First-principles data

isolated Ti adatom on strained Ru(0001) (in-plane ε$_{xx}$ = ε$_{yy}$ = −3%)
functional: r2SCAN+rVV10
remark: this method missed its lab check on metal adatoms
E$_{b}$ of the adatom relative to the free atom (negative = bound): -5.707 eV

Zn_1 on Hf(0001)
functional: r2SCAN+rVV10
remark: this method missed its lab check on metal adatoms; the slab's magnetism may be an artefact
E$_{b}$ of the adatom relative to the free atom (negative = bound): -2.028 eV

isolated Au_ad on Cu(111) (biaxial tension, ε = 3%)
functional: DFT (PBEsol)
remark: the same calculation in r2SCAN+rVV10 missed its lab check on metal adatoms
E$_{b}$ of the adatom relative to the free atom (negative = bound): -3.365 eV

C_1 on Zn(0001)
functional: r2SCAN+rVV10
remark: not checked against measurements; the adatom is partly embedded, or the surface buckles under it
E$_{b}$ of the adatom relative to the free atom (negative = bound): -4.289 eV

single Ti adatom on monolayer h-BN under 3% of biaxial tension
functional: r2SCAN+rVV10
remark: this method missed its lab check on metal adatoms
E$_{b}$ of the adatom relative to the free atom (negative = bound): -0.986 eV

Zr_1 on Ir(100)
functional: RPBE
remark: the same calculation in r2SCAN+rVV10 missed its lab check on metal adatoms
E$_{b}$ of the adatom relative to the free atom (negative = bound): -7.965 eV

S_1 on Al(100)
functional: r2SCAN+rVV10
remark: not checked against measurements
E$_{b}$ of the adatom relative to the free atom (negative = bound): -4.848 eV

a single Ag adatom on Ni(111) under 1.5% of biaxial compression
functional: r2SCAN+rVV10
remark: this method missed its lab check on metal adatoms
E$_{b}$ of the adatom relative to the free atom (negative = bound): -2.797 eV

a single Zr adatom on bare β-Mo2N(001)
functional: r2SCAN+rVV10
remark: this method missed its lab check on metal adatoms; the slab's magnetism may be an artefact
E$_{b}$ of the adatom relative to the free atom (negative = bound): -5.444 eV

Co monomer on Mo(110) with a quarter of the first-layer atoms replaced by Bi
functional: DFT (PBEsol)
remark: the same calculation in r2SCAN+rVV10 missed its lab check on metal adatoms; the adatom is metastable, as it's lower once it enters or rearranges the surface; functionals disagree on its spin; the added element's arrangement is assumed
E$_{b}$ of the adatom relative to the free atom (negative = bound): -4.450 eV

individual antimony atom adsorbed on Si(111) whose outermost atoms are each terminated by one hydrogen atom
functional: DFT (PBEsol)
remark: not checked against measurements; it has partly or wholly broken a bond of the surface
E$_{b}$ of the adatom relative to the free atom (negative = bound): -1.656 eV

isolated Ag adatom on strained Ti(0001) (in-plane ε$_{xx}$ = ε$_{yy}$ = −3%)
functional: DFT (PBEsol)
remark: the same calculation in r2SCAN+rVV10 missed its lab check on metal adatoms; a lower site may have been missed; the program warned about an electronic state; the clean slab's structure differs between functionals
E$_{b}$ of the adatom relative to the free atom (negative = bound): -3.386 eV

Mn on 1L 1T-ZrS$_{2}$ (one adsorbed atom)
functional: r2SCAN+rVV10
remark: this method missed its lab check on metal adatoms; may depend on the cell and k-mesh
E$_{b}$ of the adatom relative to the free atom (negative = bound): -2.866 eV

H/anatase TiO$_{2}$(101) (single adatom, bare surface)
functional: r2SCAN+rVV10
remark: not checked against measurements
E$_{b}$ of the adatom relative to the free atom (negative = bound): -2.286 eV

Si_1 on Au(111)
functional: DFT (PBEsol)
remark: not checked against measurements
E$_{b}$ of the adatom relative to the free atom (negative = bound): -4.632 eV

isolated Pt adatom on strained Ag(111) (in-plane ε$_{xx}$ = ε$_{yy}$ = −1.5%)
functional: RPBE
remark: the same calculation in r2SCAN+rVV10 missed its lab check on metal adatoms
E$_{b}$ of the adatom relative to the free atom (negative = bound): -3.145 eV

a single Pt adatom on W(110) under 3% of biaxial tension
functional: r2SCAN+rVV10
remark: this method missed its lab check on metal adatoms
E$_{b}$ of the adatom relative to the free atom (negative = bound): -6.987 eV

Co monomer on Ta(110) with a quarter of the first-layer atoms replaced by Zn
functional: DFT (PBEsol)
remark: the same calculation in r2SCAN+rVV10 missed its lab check on metal adatoms; functionals disagree on its spin; the added element's arrangement is assumed
E$_{b}$ of the adatom relative to the free atom (negative = bound): -5.389 eV

a single Pt adatom on Pt(111) with a quarter monolayer of I
functional: DFT (PBEsol)
remark: the same calculation in r2SCAN+rVV10 missed its lab check on metal adatoms; the adatom is metastable, as it's lower once it enters or rearranges the surface; the added element's arrangement is assumed
E$_{b}$ of the adatom relative to the free atom (negative = bound): -5.790 eV

single Ag adatom on 1L-WS$_{2}$
functional: DFT (PBEsol)
remark: the same calculation in r2SCAN+rVV10 missed its lab check on metal adatoms
E$_{b}$ of the adatom relative to the free atom (negative = bound): -0.674 eV

single Pd adatom on TiN(111) with 1 ML of O occupying the sites of the next N layer
functional: rev-vdW-DF2
remark: the same calculation in r2SCAN+rVV10 missed its lab check on metal adatoms; an idealized termination
E$_{b}$ of the adatom relative to the free atom (negative = bound): -1.587 eV

single Ti adatom on θ-TaN(0001), with a full layer of NH in the places of the next N
functional: RPBE
remark: the same calculation in r2SCAN+rVV10 missed its lab check on metal adatoms; it has partly or wholly broken a bond of the surface; an idealized termination
E$_{b}$ of the adatom relative to the free atom (negative = bound): -6.157 eV

a single Ag adatom on bare NiAl(110)
functional: RPBE
remark: the same calculation in r2SCAN+rVV10 missed its lab check on metal adatoms
E$_{b}$ of the adatom relative to the free atom (negative = bound): -1.966 eV

Si_1 on clean InP(110)
functional: DFT (PBEsol)
remark: not checked against measurements; the adatom is metastable, as it's lower once it enters or rearranges the surface
E$_{b}$ of the adatom relative to the free atom (negative = bound): -3.239 eV

a single Ni adatom on bare MgO(100)
functional: DFT (PBEsol)
remark: the same calculation in r2SCAN+rVV10 missed its lab check on metal adatoms
E$_{b}$ of the adatom relative to the free atom (negative = bound): -2.093 eV